Calculated properties

With transition-state theory on rev-vdW-DF2//r2SCAN+rVV10, we obtain for the reaction [C4H10O3P]* + Mo(PhEt)2 → [C4H10O3P]Mo(PhEt)* + PhEt (Mo(PhEt)2 = bis(ethylbenzene)molybdenum) at a full inhibitor layer of butylphosphonic acid (bound by BuPO3H2 + OH* → PC4H10O3* + H2O; 3.4 per nm²), less one molecule per cell, on amorphous SiO2 surface bearing 4.1 OH groups per nm² (1.45 nm² cell, gas at 10 Pa) (remark: not checked against measurements; no saddle was found; one patch of a glass that a learned potential made; the products lie above the transition state; the slab has a lower form; with estimated vibrations) a log10 of the reaction probability per surface collision at 250 °C of -27.2.
With transition-state theory with Eckart tunneling on ωB97M-V//ωB97X-D3(BJ), we obtain for GeH4 + HCl → GeH3Cl + H2 (gas-phase protonolysis) (remark: this method missed its lab check on rates) a log10 of the fraction of collisions leading to reaction at 100 °C (high-pressure limit) of -26.2, a log10 of the fraction of collisions leading to reaction at 200 °C (high-pressure limit) of -21.2, a log10 of the fraction of collisions leading to reaction at 300 °C (high-pressure limit) of -17.9 and a log10 of the fraction of collisions leading to reaction at 400 °C (high-pressure limit) of -15.5.
With transition-state theory on r2SCAN+rVV10, we obtain for the reaction Ru(chd)(CO)3 → C9H7O3Ru* + H* (by C-H scission, on the surface's metal atoms; Ru(chd)(CO)3 = tricarbonyl(1,3-cyclohexadiene)ruthenium) at a full inhibitor layer of butanethiol (bound by BuSH → C4H9S* + ½ H2; 5.6 per nm²) on bare (100) face of TiN (1.78 nm² cell, gas at 10 Pa) (remark: not checked against measurements; from a constrained structure, not a true saddle; the inhibitors move aside, over an unknown barrier; the reference layer relaxed to a lower form; with estimated vibrations) a log10 of the reaction probability per surface collision at 250 °C of -54.1.
With transition-state theory on optB88-vdW//r2SCAN+rVV10, we obtain for the reaction HfCl4 → HfCl3* + Cl* on bare WC(0001), ending in W (0.88 nm² cell, gas at 10 Pa) (remark: r2SCAN+rVV10 missed its lab check on sticking probabilities; a higher saddle may lie on the way; a lower, reacted state exists; an upper limit; no saddle was found) a log10 of the reaction probability per surface collision at 250 °C of 0.0.
With transition-state theory with Eckart tunneling on ωB97M-V//ωB97X-D3(BJ), we obtain for IrF6 + CH3OH → Ir(CH3O)F5 + HF (gas-phase protonolysis) (remark: this method missed its lab check on rates; strong spin-orbit coupling is left out) a log10 of the fraction of collisions leading to reaction at 100 °C (high-pressure limit) of -13.2, a log10 of the fraction of collisions leading to reaction at 200 °C (high-pressure limit) of -11.0, a log10 of the fraction of collisions leading to reaction at 300 °C (high-pressure limit) of -9.5 and a log10 of the fraction of collisions leading to reaction at 400 °C (high-pressure limit) of -8.5.
Calculations on the reaction O-H* + Hf(NMe2)4 → O-Hf(NMe2)3* + HNMe2 (Hf(NMe2)4 = tetrakis(dimethylamido)hafnium) on amorphous Ta2O5 with 4.7 OH per nm² (1.27 nm² cell, gas at 10 Pa) with transition-state theory on HSE06-D3(BJ)//r2SCAN+rVV10 (remark: r2SCAN+rVV10 missed its lab check on sticking probabilities; an upper limit; no saddle was found; one patch of a glass that a learned potential made; the slab has a lower form; with estimated vibrations) yield a log10 of the reaction probability per surface collision at 250 °C of 0.0.
Calculations on the exchange reaction TiF4(g) + SiH2I2(g) → TiF3I(g) + SiH2FI(g) with transition-state theory with Eckart tunneling on ωB97M-V//ωB97X-D3(BJ) (remark: not checked against measurements) yield a log10 of the fraction of collisions leading to reaction at 100 °C (high-pressure limit) of -14.5, a log10 of the fraction of collisions leading to reaction at 200 °C (high-pressure limit) of -12.5, a log10 of the fraction of collisions leading to reaction at 300 °C (high-pressure limit) of -11.2 and a log10 of the fraction of collisions leading to reaction at 400 °C (high-pressure limit) of -10.3.
With transition-state theory on optB88-vdW//r2SCAN+rVV10, we obtain for the reaction OH* + aniline → NHPh* + H2O on (0001) facet of hexagonal La2O3 bearing 10.0 hydroxyl (OH) groups per square nanometer (1.20 nm² cell, gas at 10 Pa) (remark: r2SCAN+rVV10 missed its lab check on sticking probabilities; the slab has a lower form; the surface has many forms, and lower ones may exist) a log10 of the reaction probability per surface collision at 250 °C of -6.8.
Calculations on the gas-phase oxidative addition Cu(hfac) + Si2H6 → Cu(SiH3)2(hfac) (hfac: hexafluoroacetylacetonate) with transition-state theory with Eckart tunneling on ωB97M-V//ωB97X-D3(BJ) (remark: this method missed its lab check on rates; in ωB97M-V at 300 °C it's limited by collisions, so only an upper bound; overstated, as the saddle lies below the reactants; may be far slower at low pressure) yield a log10 of the fraction of collisions leading to reaction at 100 °C (high-pressure limit) of 0.0, a log10 of the fraction of collisions leading to reaction at 200 °C (high-pressure limit) of 0.0, a log10 of the fraction of collisions leading to reaction at 300 °C (high-pressure limit) of 0.0 and a log10 of the fraction of collisions leading to reaction at 400 °C (high-pressure limit) of -0.1.
Calculations on the reaction O-H* + MoCl5 → O-MoCl4* + HCl on beta-Si3N4 (0001) with 6.0 OH and 6.0 NH groups per nm² (1.50 nm² cell, gas at 10 Pa) with transition-state theory on r2SCAN+rVV10 (remark: this method missed its lab check on sticking probabilities; a higher saddle may lie on the way; the slab has a lower form) yield a log10 of the reaction probability per surface collision at 250 °C of -4.8.
With transition-state theory on rev-vdW-DF2//r2SCAN+rVV10, we obtain for the reaction [C2H5O]* + Mo(NtBu)2(NMe2)2 → NMe2* + [C2H5O]Mo(NtBu)2(NMe2) (Mo(NtBu)2(NMe2)2 = bis(tert-butylimido)bis(dimethylamido)molybdenum) at a full inhibitor layer of ethanol (bound by EtOH + OH* → C2H5O* + H2O; 5.4 per nm²) on amorphous Al2O3 surface bearing 7.2 OH groups per nm² (1.11 nm² cell, gas at 10 Pa) (remark: not checked against measurements; from a constrained structure, not a true saddle; one patch of a glass that a learned potential made; the constraint may raise the top; the products lie above the transition state; the slab has a lower form; with estimated vibrations) a log10 of the reaction probability per surface collision at 250 °C of -22.9.
Calculations on Ir(CH2CHCH2)(CO)3 + SiH2Cl2 → Ir(CH2CHCH2)(SiH2Cl)Cl(CO)3 (gas phase, oxidative addition) with transition-state theory with Eckart tunneling on ωB97M-V//ωB97X-D3(BJ) (remark: this method missed its lab check on rates; may be far slower at low pressure) yield a log10 of the fraction of collisions leading to reaction at 100 °C (high-pressure limit) of -21.5, a log10 of the fraction of collisions leading to reaction at 200 °C (high-pressure limit) of -18.2, a log10 of the fraction of collisions leading to reaction at 300 °C (high-pressure limit) of -16.0 and a log10 of the fraction of collisions leading to reaction at 400 °C (high-pressure limit) of -14.4.
Calculations on the reaction C4H10O3P* + H2O → BuPO3H2 + OH* at a full inhibitor layer of butylphosphonic acid (bound by BuPO3H2 → PC4H10O3* + ½ H2; 5.7 per nm²) on pristine Ru(0001) (1.57 nm² cell, gas at 10 Pa) with transition-state theory on rev-vdW-DF2//r2SCAN+rVV10 (remark: r2SCAN+rVV10 missed its lab check on layers' densities and losses; a higher saddle may lie on the way; a lower path may exist) yield a log10 of the reaction probability per surface collision at 250 °C of -16.2.
With transition-state theory with Eckart tunneling on ωB97M-V//ωB97X-D3(BJ), we obtain for the gas-phase silylation Ir(Me-amd)(CO)2 + SiH4 → Ir(SiH3)(CO)2 + HMe-amd (HMe-amd: N,N'-dimethylacetamidine, Me-amd: N,N'-dimethylacetamidinate) (remark: not checked against measurements) a log10 of the fraction of collisions leading to reaction at 100 °C (high-pressure limit) of -13.9, a log10 of the fraction of collisions leading to reaction at 200 °C (high-pressure limit) of -11.6, a log10 of the fraction of collisions leading to reaction at 300 °C (high-pressure limit) of -10.3 and a log10 of the fraction of collisions leading to reaction at 400 °C (high-pressure limit) of -9.4.
With transition-state theory with Eckart tunneling on ωB97M-V//ωB97X-D3(BJ), we obtain for the insertion reaction SiCl(CH3)3 + SiH2 → CH3SiH2SiCl(CH3)CH3 in the gas phase (remark: this method missed its lab check on rates; may be far slower at low pressure) a log10 of the fraction of collisions leading to reaction at 100 °C (high-pressure limit) of -10.5, a log10 of the fraction of collisions leading to reaction at 200 °C (high-pressure limit) of -9.3, a log10 of the fraction of collisions leading to reaction at 300 °C (high-pressure limit) of -8.6 and a log10 of the fraction of collisions leading to reaction at 400 °C (high-pressure limit) of -8.0.
Calculations on the reaction [C6H6N]* + MoCl5 → Cl* + [C6H6N]MoCl4 at a full inhibitor layer of aniline (bound by aniline → C6H6N* + ½ H2; 4.3 per nm²) on bare (110) face of NiAl (0.92 nm² cell, gas at 10 Pa) with transition-state theory on rev-vdW-DF2//r2SCAN+rVV10 (remark: not checked against measurements; a lower path may exist; from a constrained structure, not a true saddle; the top may be a constrained point on the way into the layer; with estimated vibrations) yield a log10 of the reaction probability per surface collision at 400 °C of -15.6.
Calculations on RhCl(CO)2 + H2O → RhH(OH)Cl(CO)2 (gas phase, oxidative addition) with transition-state theory with Eckart tunneling on ωB97M-V//ωB97X-D3(BJ) (remark: this method missed its lab check on rates; may be far slower at low pressure) yield a log10 of the fraction of collisions leading to reaction at 100 °C (high-pressure limit) of -14.9, a log10 of the fraction of collisions leading to reaction at 200 °C (high-pressure limit) of -12.8, a log10 of the fraction of collisions leading to reaction at 300 °C (high-pressure limit) of -11.3 and a log10 of the fraction of collisions leading to reaction at 400 °C (high-pressure limit) of -10.3.
Calculations on vapor-phase Si2H6 addition to MoO2Br2 producing MoO(SiH3O)(SiH3)Br2 with transition-state theory with Eckart tunneling on ωB97M-V//ωB97X-D3(BJ) (remark: not checked against measurements; may be far slower at low pressure) yield a log10 of the fraction of collisions leading to reaction at 100 °C (high-pressure limit) of -24.9, a log10 of the fraction of collisions leading to reaction at 200 °C (high-pressure limit) of -20.9, a log10 of the fraction of collisions leading to reaction at 300 °C (high-pressure limit) of -18.3 and a log10 of the fraction of collisions leading to reaction at 400 °C (high-pressure limit) of -16.4.
Calculations on the reaction [C4H9S]* + MoCl5 → Cl* + [C4H9S]MoCl4 at a full inhibitor layer of butanethiol (bound by BuSH → C4H9S* + ½ H2; 6.1 per nm²) on pristine Cu(111) (1.48 nm² cell, gas at 10 Pa) with transition-state theory on r2SCAN+rVV10 (remark: not checked against measurements; a higher saddle may lie on the way; an inhibitor lifts off the surface, over an unknown barrier; from a constrained structure, not a true saddle; includes a rearrangement of the surface; the top may be a constrained point on the way into the layer; with estimated vibrations) yield a log10 of the reaction probability per surface collision at 400 °C of -12.1.
With transition-state theory with Eckart tunneling on ωB97M-V//ωB97X-D3(BJ), we obtain for the gas-phase ligand exchange TaI5 + SiH2Cl2 → TaClI4 + SiH2ClI (remark: not checked against measurements) a log10 of the fraction of collisions leading to reaction at 100 °C (high-pressure limit) of -15.6, a log10 of the fraction of collisions leading to reaction at 200 °C (high-pressure limit) of -13.5, a log10 of the fraction of collisions leading to reaction at 300 °C (high-pressure limit) of -12.2 and a log10 of the fraction of collisions leading to reaction at 400 °C (high-pressure limit) of -11.2.
With transition-state theory with Eckart tunneling on ωB97M-V//ωB97X-D3(BJ), we obtain for Pt(CH2CHCH2)2 + HCl → Pt(CH2CHCH2)Cl + CH3CHCH2 (gas-phase protonolysis) (remark: this method missed its lab check on rates; a lower saddle may exist) a log10 of the fraction of collisions leading to reaction at 100 °C (high-pressure limit) of -14.2, a log10 of the fraction of collisions leading to reaction at 200 °C (high-pressure limit) of -12.0, a log10 of the fraction of collisions leading to reaction at 300 °C (high-pressure limit) of -10.5 and a log10 of the fraction of collisions leading to reaction at 400 °C (high-pressure limit) of -9.5.
Calculations on the SiBr3 + HBr abstraction channel of the gas-phase H + SiBr4 reaction with transition-state theory with Eckart tunneling on ωB97M-V//ωB97X-D3(BJ) yield a log10 of the fraction of collisions leading to reaction at 100 °C (high-pressure limit) of -8.5, a log10 of the fraction of collisions leading to reaction at 200 °C (high-pressure limit) of -7.0, a log10 of the fraction of collisions leading to reaction at 300 °C (high-pressure limit) of -6.0 and a log10 of the fraction of collisions leading to reaction at 400 °C (high-pressure limit) of -5.3.
With transition-state theory with Eckart tunneling on ωB97M-V//ωB97X-D3(BJ), we obtain for the gas-phase reaction CH3CH2OH + cyclo[NHSiH2NHSiH2] → CH3CH2OSiH2NHSiH2NH2 (second reactant: a molecular model of a silazane ring of two Si; surface modeled: silicon nitride) (remark: not checked against measurements; a structure keeps a stray imaginary mode) a log10 of the fraction of collisions leading to reaction at 100 °C (high-pressure limit) of -10.5, a log10 of the fraction of collisions leading to reaction at 200 °C (high-pressure limit) of -9.6, a log10 of the fraction of collisions leading to reaction at 300 °C (high-pressure limit) of -9.0 and a log10 of the fraction of collisions leading to reaction at 400 °C (high-pressure limit) of -8.5.
With transition-state theory with Eckart tunneling on ωB97M-V//ωB97X-D3(BJ), we obtain for the gas-phase protolysis Pt(MeCp)(CH3)3 + HI → Pt(CH3)3I + MeCpH (MeCpH: 1-methylcyclopentadiene) (remark: this method missed its lab check on rates) a log10 of the fraction of collisions leading to reaction at 100 °C (high-pressure limit) of -14.3, a log10 of the fraction of collisions leading to reaction at 200 °C (high-pressure limit) of -12.2, a log10 of the fraction of collisions leading to reaction at 300 °C (high-pressure limit) of -10.9 and a log10 of the fraction of collisions leading to reaction at 400 °C (high-pressure limit) of -9.9.
Calculations on the gas-phase silylation WH2Cp2 + Si2H6 → WH(SiH3)Cp2 + SiH4 with transition-state theory with Eckart tunneling on ωB97M-V//ωB97X-D3(BJ) (remark: not checked against measurements; a lower saddle may exist) yield a log10 of the fraction of collisions leading to reaction at 100 °C (high-pressure limit) of -31.1, a log10 of the fraction of collisions leading to reaction at 200 °C (high-pressure limit) of -25.6, a log10 of the fraction of collisions leading to reaction at 300 °C (high-pressure limit) of -21.9 and a log10 of the fraction of collisions leading to reaction at 400 °C (high-pressure limit) of -19.4.
Calculations on the gas-phase reaction Hf(N(CH3)2)3Cp + SiH(NH2)3 → HfH(N(CH3)2)2Cp + Si(NH2)3(N(CH3)2) (second reactant: a molecular model of a hydride on nitride; surface modeled: silicon nitride) with transition-state theory with Eckart tunneling on ωB97M-V//ωB97X-D3(BJ) (remark: not checked against measurements) yield a log10 of the fraction of collisions leading to reaction at 100 °C (high-pressure limit) of -11.9, a log10 of the fraction of collisions leading to reaction at 200 °C (high-pressure limit) of -11.2, a log10 of the fraction of collisions leading to reaction at 300 °C (high-pressure limit) of -10.8 and a log10 of the fraction of collisions leading to reaction at 400 °C (high-pressure limit) of -10.4.
Calculations on the gas-phase oxidative addition Rh(MeCp) + NH3 → RhH(MeCp)(NH2) with transition-state theory with Eckart tunneling on ωB97M-V//ωB97X-D3(BJ) (remark: this method missed its lab check on rates; needs a change of spin, so may be far slower; may be far slower at low pressure) yield a log10 of the reactive fraction of collisions (spin-triplet route, 100 °C, infinite-pressure limit) of -7.6, a log10 of the reactive fraction of collisions (spin-triplet route, 200 °C, infinite-pressure limit) of -7.0, a log10 of the reactive fraction of collisions (spin-triplet route, 300 °C, infinite-pressure limit) of -6.5 and a log10 of the reactive fraction of collisions (spin-triplet route, 400 °C, infinite-pressure limit) of -6.1.
With transition-state theory on HSE06-D3(BJ)//r2SCAN+rVV10, we obtain for the reaction [C4H9S]* + MoO2Cl2 → Cl* + [C4H9S]MoO2Cl at a full inhibitor layer of butanethiol (bound by BuSH + OH* → C4H9S* + H2O; 2.7 per nm²) on amorphous TiO2 surface bearing 4.1 OH groups per nm² (1.46 nm² cell, gas at 10 Pa) (remark: not checked against measurements; no saddle was found; one patch of a glass that a learned potential made; the products lie above the transition state; with estimated vibrations) a log10 of the reaction probability per surface collision at 400 °C of -0.3.
Calculations on the reaction OH* + BuPO3H2 → O2P(OH)Bu* + H2O (BuPO3H2 = butylphosphonic acid) on native oxide of Co metal (wurtzite CoO(0001) model, 5.7 bridging OH groups per nm²) (1.40 nm² cell, gas at 10 Pa) with transition-state theory on optB88-vdW//r2SCAN+rVV10 (remark: r2SCAN+rVV10 missed its lab check on sticking probabilities; an upper limit; no saddle was found; this method nearly closes the oxide's gap; with estimated vibrations) yield a log10 of the reaction probability per surface collision at 250 °C of 0.0.
With transition-state theory with Eckart tunneling on ωB97M-V//ωB97X-D3(BJ), we obtain for the gas-phase ligand exchange WCl6 + SiH(CH3)3 → WHCl5 + SiCl(CH3)3 (remark: not checked against measurements; part of the path wasn't followed, so the barrier may be higher) a log10 of the fraction of collisions leading to reaction at 100 °C (high-pressure limit) of -11.4, a log10 of the fraction of collisions leading to reaction at 200 °C (high-pressure limit) of -10.1, a log10 of the fraction of collisions leading to reaction at 300 °C (high-pressure limit) of -9.2 and a log10 of the fraction of collisions leading to reaction at 400 °C (high-pressure limit) of -8.5.
With transition-state theory with Eckart tunneling on ωB97M-V//ωB97X-D3(BJ), we obtain for the gas-phase ligand exchange SnCl4 + Al(CH3)3 → Sn(CH3)Cl3 + Al(CH3)2Cl (remark: not checked against measurements; overstated, as the saddle lies below the reactants) a log10 of the fraction of collisions leading to reaction at 100 °C (high-pressure limit) of -4.8, a log10 of the fraction of collisions leading to reaction at 200 °C (high-pressure limit) of -4.9, a log10 of the fraction of collisions leading to reaction at 300 °C (high-pressure limit) of -5.0 and a log10 of the fraction of collisions leading to reaction at 400 °C (high-pressure limit) of -5.0.
Calculations on the exchange reaction MoI4(g) + SiH2Cl2(g) → MoClI3(g) + SiH2ClI(g) with transition-state theory with Eckart tunneling on ωB97M-V//ωB97X-D3(BJ) (remark: not checked against measurements) yield a log10 of the fraction of collisions leading to reaction at 100 °C (high-pressure limit) of -17.2, a log10 of the fraction of collisions leading to reaction at 200 °C (high-pressure limit) of -14.6, a log10 of the fraction of collisions leading to reaction at 300 °C (high-pressure limit) of -12.9 and a log10 of the fraction of collisions leading to reaction at 400 °C (high-pressure limit) of -11.8.